First-principles data

Hf(MeCp)2Me(OMe) adsorbed on bare Ru(0001), adsorbed as the whole molecule, 0.63 per square nanometre by rev-vdW-DF2 (remark: partly dissociated, with a bond stretched by over 18%; at best metastable, as a reacted form is lower in r2SCAN+rVV10) → shortest bond from adsorbate C to surface Ru 2.19 Å